First-principles data

crystal; symmetry; case; method; remark; D(E) averaged from about 0.4 eV below to about 0.4 eV above E_F [states/eV per atom]
In4BaSi3; P4/mmm, tetragonal; -; PBE; -; 0.491
Cu2SrSb2; P4/nmm, tetragonal; neutral Sr interstitial, supercell of 30 atoms; revTPSS; -; 0.275
YCI; -; sheet; PBE; -; 0.245
C49 titanium disilicide; Cmcm, orthorhombic; Ga-on-Si substitution (8-fold site), doped with 12.5% gallium and biaxially strained by +1.5% in the (010) plane; PBE+D2; -; 0.299
palladium; Fm-3m, cubic; substitutional Cu, 1-in-27 replacement; optB86b-vdW; doubtful; 1.485
Zr2Hf3C5; R-3m, rhombohedral; -; PBEsol; -; 0.156
Hf2Ti2NbC5; Imm2; -; r2SCAN+rVV10; -; 0.197
maslovite (BiPtTe); -; -; optB88-vdW; -; 0.451